Computed values

Formula  Case  Functional  Remark  Result
(101) surface of α-cristobalite SiO2 with 4.9 Q³ silanols per nm²  reaction O-In(NMe2)2* + NH3 → O-In(NH2)(NMe2)* + HNMe2 (co-reactant's ligand exchange; following O-H* + In(NMe2)3 → O-In(NMe2)2* + HNMe2; the grafted In is bonded to one O and one OH of the surface), cell area 1.63 nm²  rev-vdW-DF2//r²SCAN+rVV10  r2SCAN+rVV10 missed its lab check on barriers; a barrierless path may exist; a higher saddle may lie on the way; a lower path may exist; the saddle covers only a later part of the step; the starting surface has a lower form  activation barrier (from the adsorbed state) 0.30 eV; transition-state energy (relative to the separated reactants) -0.46 eV
β-Si3N4(0001) slab with 6.0 NH2 and 6.0 NH surface sites per nm²  reaction N-H* + SiBr4 → N-SiBr3* + HBr (first ligand exchange), cell area 1.50 nm²  r²SCAN+rVV10  this method missed its lab check on barriers  activation barrier (from the adsorbed state) 0.34 eV; transition-state energy (relative to the separated reactants) -0.11 eV; reverse barrier (from an intermediate) 0.35 eV